Task: estimate the Boltzmann equation in r²SCAN, with As's mass set to 209 result for chalcopyrite BeSiAs$_{2}$ (temperature: 300, mass of: As, mass: 209.0).
Answer: directionally averaged κ$_{L}$ at 300 K from the r2SCAN phonon BTE with one element's mass altered 106.32 W m-1 K-1, largest principal value of the r2SCAN BTE lattice thermal conductivity tensor at 300 K with the mass of one element artificially altered 106.49 W m-1 K-1, lowest directional κ$_{L}$ at 300 K (r2SCAN, phonon BTE, mass of one element altered) 105.98 W m-1 K-1, lattice thermal conductivity anisotropy κ$_{max}$/κ$_{min}$ at 300 K with one element's mass changed (BTE, r2SCAN) 1.00, mean phonon thermal conductivity of the isotopically pure crystal at 300 K from the Boltzmann transport equation in r2SCAN, with the mass of one element altered 106.77 W m-1 K-1 and mean phonon Γ/ω at 300 K (r2SCAN BTE, atomic mass of one species altered) 0.18 %

Q: What does Boltzmann equation in r²SCAN, with Ca's mass set to 87.6 give for CaTi$_{2}$O$_{5}$ (space group Pmmn, no. 59) (temperature: 300, mass of: Ca, mass: 87.6)?
A: The directionally averaged κ$_{L}$ at 300 K from the r2SCAN phonon BTE with one element's mass altered is 4.97 W m-1 K-1, the largest principal value of the r2SCAN BTE lattice thermal conductivity tensor at 300 K with the mass of one element artificially altered is 7.12 W m-1 K-1, the lowest directional κ$_{L}$ at 300 K (r2SCAN, phonon BTE, mass of one element altered) is 3.79 W m-1 K-1, the lattice thermal conductivity anisotropy κ$_{max}$/κ$_{min}$ at 300 K with one element's mass changed (BTE, r2SCAN) is 1.88, the mean phonon thermal conductivity of the isotopically pure crystal at 300 K from the Boltzmann transport equation in r2SCAN, with the mass of one element altered is 5.01 W m-1 K-1 and the mean phonon Γ/ω at 300 K (r2SCAN BTE, atomic mass of one species altered) is 2.15 %.